First-principles data

According to RPBE on rescaled r²SCAN geometries, a free-standing 1.49 nm diameter [10-10] nanowire of WC (P-6m2) (84 atoms per repeat, as W42C42, 300 K, current along the wire) (remark: not checked against measurements; functionals differ widely on its moments; the k-mesh may miscount a channel) has a ballistic conductance of 4.25 G₀, a ballistic electrical conductance divided by cross-section area of 0.187 ×10¹⁵ S/m², a conductance per unit cross section relative to bulk in the ballistic limit of 0.680, a fraction of bulk conductivity at the same constant scattering time of 0.192 and a percentage of ballistic conductance carried by majority-spin electrons of 49 %.

According to PBEsol + non-self-consistent spin-orbit coupling on rescaled r²SCAN geometries, a free-standing [110] nanowire (d = 0.97 nm) of Al-Hf compound Al$_{3}$Hf (I4/mmm) (tI8 D0₂₂ lattice, 24 atoms per period, as Al$_{18}$Hf$_{6}$, at 300 K, current parallel to the wire) (remark: not checked against measurements) has a ballistic conductance at -0.2 eV relative to the Fermi level of 2.67 G₀, a ballistic conductance at -0.1 eV relative to the Fermi level of 3.40 G₀, a ballistic conductance at +0.1 eV relative to the Fermi level of 4.02 G₀ and a ballistic conductance at +0.2 eV relative to the Fermi level of 3.85 G₀.